the aqueous cleavage of the Si-F bond of Si(OH)3-F by water, 3 further explicit waters, in pure water, associative path by LC-ωPBE-D3(BJ)/SMD//B3LYP-D4 (remark: this method missed its lab check) -> Gibbs energy barrier at 25 °C (largest rise from the reactants or any minimum reached first) 76.8 kJ/mol, log10 of the Eyring rate per bond in s⁻¹ (25 °C, in pure water) -0.7
H3O⁺-mediated Ge–Te bond hydrolysis in GeH2(OH)–TeGeH3 (GeTe cluster model) in aqueous solution, microsolvated by 3 extra waters, 1 mol/L etchant, associative route, not the most favorable path found by PBE0-D3(BJ)/SMD//B3LYP-D4 (remark: this method missed its lab check; probably too high, as the hydronium must stay beside the bond) -> Gibbs energy barrier at 25 °C (largest rise from the reactants or any minimum reached first) 105.3 kJ/mol
Si–O bond cleavage at SiF2-O in the SiF2O(SiH2O)2 ring (a cluster model of strained SiO2) by H3PO4 in aqueous solution, 3 additional explicit water molecules, 1 M etchant, associative mechanism by ωB97M-V/SMD//B3LYP-D4 (remark: this method missed its lab check) -> Gibbs energy barrier at 25 °C (largest rise from the reactants or any minimum reached first) 47.7 kJ/mol, log10 of the Eyring rate per bond in s⁻¹ (25 °C, 1 mol/L of etchant) 4.4, log10 of the second-order Eyring rate constant per bond in L mol⁻¹ s⁻¹ (25 °C, dilute limit) 4.4
the aqueous cleavage of the Ge-O bond of GeH2(SiH3)-OH (a cluster model of SiGe) by HF, 3 further explicit waters, etchant at 1 mol/L, associative path by DLPNO-CCSD(T)/CBS//B3LYP-D4 plus ωB97M-V/SMD solvation (remark: this method missed its lab check) -> Gibbs energy barrier at 25 °C (largest rise from the reactants or any minimum reached first) 84.0 kJ/mol, log10 of the Eyring rate per bond in s⁻¹ (25 °C, 1 mol/L of etchant) -1.9